| compound | system | functional | remark | potential energy of interaction with the atoms 1.6 Å apart [eV] | potential energy of interaction with the atoms 1.8 Å apart [eV] | potential energy of interaction with the atoms 2 Å apart [eV] |
|---|---|---|---|---|---|---|
| free pair of neutral selenium and tantalum atoms | pair energy minus the sum of the isolated-atom energies, lowest state found | scalar-relativistic Hartree-Fock | not checked against measurements; lacks spin-orbit coupling, which matters here | 13.46 | 3.268 | -1.057 |